Simulation summary

compound; case; method; remark; result
solid Ni(C13H15)2 (C13H15 has SMILES CC(C)(C)[c-]1ccc2ccccc21); molecular solid, space group: P-1, formula units per primitive cell: 2; rev-vdW-DF2; the crystal's structure is less sure, from a coarse mesh; "⟨Ni–C⟩ 2.052 Å; shortest non-bonded C...H distance between molecules 2.58 Å; shortest intermolecular C···C distance 3.26 Å; shortest intermolecular H···H distance 2.17 Å; shortest non-bonded Ni...C distance between molecules 4.37 Å"
solid Ni(C13H14) (C13H14 has SMILES c1c[cH-]c(CCCc2ccc[cH-]2)c1); molecular solid, space group: P21/c, formula units per primitive cell: 4; rev-vdW-DF2; -; "⟨Ni–C⟩ 2.167 Å; shortest non-bonded C...H distance between molecules 2.62 Å; shortest intermolecular H···H distance 2.20 Å; shortest intermolecular C···C distance 3.61 Å; shortest non-bonded Ni...C distance between molecules 4.14 Å"